DFT results

Ta6CaCs2Cl18 (R-3, rhombohedral) by HSE -> calculated min. direct gap 1.99 eV, bandgap calculated with spin–orbit coupling (SOC) 1.85 eV, calculated minimum direct band gap with spin-orbit coupling 1.85 eV
manganese sesquioxide (C2/c, monoclinic) by HSE -> calculated min. direct gap 2.57 eV [lab value: Mn2O3 (ζ, perovskite, P-1): band gap = 0.45 eV (direct)]
CH3KN2O (Pbca, orthorhombic) by r²SCAN+rVV10 -> calculated min. direct gap 5.03 eV
CrMgRbCl6 (P312, trigonal) by HSE -> calculated min. direct gap 4.18 eV
Sr10As6O24S (P-3, trigonal) by HSE -> calculated min. direct gap 4.18 eV, bandgap calculated with spin–orbit coupling (SOC) 4.17 eV
Cd(SH)Cl (Pmn21) by HSE -> calculated min. direct gap 3.03 eV, bandgap calculated with spin–orbit coupling (SOC) 2.91 eV
Ag3Rb2CsP2 (R-3m, rhombohedral) by r²SCAN+rVV10 -> calculated min. direct gap 1.51 eV
LiPbInCl6 (P-31c) by r²SCAN+rVV10 -> calculated min. direct gap 3.64 eV, bandgap calculated with spin–orbit coupling (SOC) 3.21 eV
Na2IO4H (Pmn2_1, orthorhombic) by HSE -> calculated min. direct gap 5.02 eV, bandgap calculated with spin–orbit coupling (SOC) 4.84 eV, calculated minimum direct band gap with spin-orbit coupling 4.93 eV
Ti3Pb4TeO13 (R3m, rhombohedral) by HSE -> calculated min. direct gap 3.21 eV, bandgap calculated with spin–orbit coupling (SOC) 2.26 eV, calculated minimum direct band gap with spin-orbit coupling 3.07 eV
ZnMnO5As (Pnma, orthorhombic) by HSE -> calculated min. direct gap 2.78 eV
Te2SO7 (Pmn2_1, orthorhombic) by GW (G0W0 from r²SCAN) -> calculated min. direct gap 5.27 eV, quasi-particle pole strength at the valence band top 0.78, Z(CBM) 0.81, bandgap calculated with spin–orbit coupling (SOC) 5.09 eV, calculated minimum direct band gap with spin-orbit coupling 5.17 eV
SrCu(TeO3)2 (C2/c) by r²SCAN+U -> calculated min. direct gap 2.32 eV, bandgap calculated with spin–orbit coupling (SOC) 2.30 eV
MoInCaF6 (P-31c, trigonal) by HSE -> calculated min. direct gap 4.10 eV
Mn6O5F7 (P1, triclinic) by r²SCAN+U -> calculated min. direct gap 1.01 eV
Ag(C2H6N2S)(CN) (P-1, triclinic) by r²SCAN+rVV10 -> calculated min. direct gap 3.44 eV